Simulation summary

1. α-CdP₂(010)/tetragonal Zr₃GeO₈(001) junction: r²SCAN+rVV10 separation work 0.51 J m-2, shortest interatomic distance across the interface 2.24 Å, interface dipole barrier 0.17 eV
2. rhombohedral Ge₄As₂Te₇(0001) covered by hexagonal MoC(101̄0): r²SCAN+rVV10 with HSE06 band edges (remark: this method failed a lab check: a barrier's change between two metals on one substrate) p-type barrier height -0.01 eV
3. In₀.₅Al₀.₀₆₂₅Ga₀.₄₃₇₅As–InP heterointerface (substrate: InP(001)): HSE06+SOC conduction band discontinuity ΔEc (positive if higher in InP) 0.234 eV, valence band discontinuity ΔEv (positive if higher in In₀.₅Al₀.₀₆₂₅Ga₀.₄₃₇₅As) 0.408 eV, theoretical energy gap of In₀.₅Al₀.₀₆₂₅Ga₀.₄₃₇₅As 0.742 eV, theoretical energy gap of InP 1.384 eV
4. ZnSe–MgS₀.₈₇₅Se₀.₁₂₅ heterointerface (substrate: ZnSe(001)): HSE06+SOC conduction band discontinuity ΔEc (positive if higher in MgS₀.₈₇₅Se₀.₁₂₅) 0.524 eV, valence band discontinuity ΔEv (positive if higher in ZnSe) 1.387 eV, theoretical energy gap of ZnSe 2.323 eV, theoretical energy gap of MgS₀.₈₇₅Se₀.₁₂₅ 4.234 eV
5. cubic Si(110)/cubic SiGe(110) junction, fit 2: r²SCAN+rVV10 separation work 2.65 J m-2, shortest interatomic distance across the interface 2.37 Å, interface dipole potential step 0.09 eV
6. YSc0.25Lu0.75O3/CaSn0.75Ti0.25O3 on NdScO3(001): a dielectric-dependent hybrid+SOC (remark: this method failed a lab check: barrier for electrons) conduction band discontinuity ΔEc (positive if higher in CaSn₀.₇₅Ti₀.₂₅O₃) -2.176 eV
7. cubic PbS(100)/tetragonal SnO₂(100) junction: r²SCAN+rVV10 with HSE06 band edges valence band discontinuity ΔEv (positive if higher in PbS) 3.76 eV
8. ZrO₂(001) (tetragonal zirconia type)–Au(111) interface: r²SCAN+rVV10 film–substrate separation 2.57 Å